Computed values

Calculations on ZrMoN₂ (space group P-6m2) ((0001) plane strained biaxially by +0.75%) with PET-MAD-S 1.6 (machine-learned potential) yield a strain-induced change in total energy of 2.062 meV per atom and an avg. in-plane stress (+ = tension) of 3.942 GPa.
With DFT (LDA), we obtain for CaIn (space group Pm-3m) a mean atomic volume of 26 A^3/atom.
Calculations on HfZrVN₃ (space group Imm2) ((001) plane strained biaxially by +2%) with TPSS yield a net magnetization of 0.3 μB/atom.
With WC, we obtain for body-centered tetragonal In a near-Fermi-level density of states (DOS, window half-width ≈ 0.2 eV) of 0.429 states/eV per atom and a mean Fermi speed of 15.33 10⁵ m/s.